Si: silicon with 2 B and 1 N added, and 2 Si removed, in charge state −1, structure d6d95c
functional: PBEsol
energy from the start: -0.54 eV